DFT results

With r²SCAN, we obtain for hexagonal As1 N2 P1 V4(11-20) (space group P-6m2) (film thickness 6.0 Å) a density of states within about 0.2 eV of the Fermi level of 0.807 states/eV per atom.

Calculations on a neutral native iodine interstitial in hexagonal H1 I1 O1 Sr1 (space group P6_3mc) (32-atom simulation cell) with r²SCAN yield a net spin moment of the cell of 1 μB and a largest spin moment on one atom of 0.348 μB.